First-principles data

gaseous Ge(SiMe3)Cl3, name: trichloro(trimethylsilyl)germane / binary-encounter-Bethe (BEB) theory on G0W0 levels//ωB97X-D3(BJ) (remark: this method missed its lab check) / peak value of the total electron ionisation cross-section Q_ion 26.3 Å²
gaseous GeH2F2, name: difluorogermane / binary-encounter-Bethe (BEB) theory on G0W0 levels//ωB97X-D3(BJ) (remark: this method missed its lab check) / peak value of the total electron ionisation cross-section Q_ion 5.83 Å²
gaseous InMe(iPr), name: isopropyl(methyl)indium / binary-encounter-Bethe (BEB) theory on Hartree-Fock orbitals with an ωB97M-V threshold (remark: this method missed its lab check) / peak value of the total electron ionisation cross-section Q_ion 15.9 Å²
gaseous C2F5CH=CH2, name: 3,3,4,4,4-pentafluoro-1-butene / binary-encounter-Bethe (BEB) theory on G0W0 levels//ωB97X-D3(BJ) (remark: this method missed its lab check) / peak value of the total electron ionisation cross-section Q_ion 13.2 Å²
gaseous As(OMe), name: methoxoarsenic / binary-encounter-Bethe (BEB) theory on Hartree-Fock orbitals with an ωB97M-V threshold (remark: this method missed its lab check) / peak value of the total electron ionisation cross-section Q_ion 7.99 Å²
gaseous CrCp, name: (cyclopentadienyl)chromium / binary-encounter-Bethe (BEB) theory on Hartree-Fock orbitals with an ωB97M-V threshold (remark: not checked against measurements) / peak value of the total electron ionisation cross-section Q_ion 15.9 Å²
gaseous SnMe3(NCO), name: (isocyanato)trimethyltin / binary-encounter-Bethe (BEB) theory on G0W0 levels//ωB97X-D3(BJ) (remark: this method missed its lab check) / peak value of the total electron ionisation cross-section Q_ion 18.0 Å²
gaseous PMe2(NiPr2), name: (diisopropylamino)dimethylphosphine / binary-encounter-Bethe (BEB) theory on G0W0 levels//ωB97X-D3(BJ) (remark: this method missed its lab check) / peak value of the total electron ionisation cross-section Q_ion 30.9 Å²